Simulation summary

DFT-r2SCAN gives HfNSc in P3m1 a formation enthalpy of -1.4 eV per atom.

r2SCAN+SOC predicts that Ta$_{2}$W in I4/mmm has a formation enthalpy of -0.1 eV per atom.